Calculated properties

With transition-state theory on HSE06-D3(BJ)//r2SCAN+rVV10, we obtain for tetrakis(dimethylamido)zirconium adsorbed on a full inhibitor layer of acetic acid (bound by AcOH + OH* → C2H3O2* + H2O; 3.4 per nm²) on OH-terminated amorphous SiO2 (4.1 OH nm⁻²) (surface cell area 1.45 nm²) (remark: not checked against measurements; one patch of a glass that a learned potential made; the slab has a lower form; with estimated vibrations) a log10 of the first-order rate constant for molecular desorption in s⁻¹ at 150 °C of 11.6.